First-principles data

| compound | case | theory | remark | angle of its flight from the normal (as the HfF4 comes clear) [degrees] | kinetic energy of its lateral motion (as the HfF4 comes clear) [eV] | kinetic energy of its rotation and vibration (as the HfF4 comes clear) [eV] | kinetic energy of the slab (as the HfF4 comes clear) [eV] | largest displacement in the slab (as the HfF4 comes clear) [Å] |
|---|---|---|---|---|---|---|---|---|
| rearranged form of amorphous HfO2 with F, then modified (added HF: 1.7 per nm²) | recoil ejection of HfF from the surface, kick along the outward normal to the group HfF as a whole, which has 4 Hf-F and 1 Hf-O bonds to the surface and whose Hf lies 1.84 Å below the highest atom, 1.19 nm² cell at 0 K, one trajectory after a recoil of 12.23 eV | r²SCAN molecular dynamics | may be off, as the trajectory didn't conserve energy well; a learned potential made the glass | 28 | 0.24 | 0.76 | 2.99 | 3.17 |